lithium trivanadate [P2<sub>1</sub>/m] was studied in DFT-PBE (remark: the highest polar mode's), where its TO phonon at Γ equals 1012 cm⁻¹.
Within DFT-PBE, pyrochlore Y2Ti2O7 [Fd-3m] (remark: the highest polar mode's) is found to have a TO phonon at Γ of 517 cm⁻¹.
m-lanthanum vanadate was studied in HSE06+D3 (remark: the highest polar mode's), where its TO phonon at Γ equals 921 cm⁻¹.
Experiment gives SrSe (Fm-3m) a zone-centre TO phonon of 141 cm⁻¹. Within optB88-vdW, rock-salt strontium selenide is found to have a TO phonon at Γ of 136 cm⁻¹.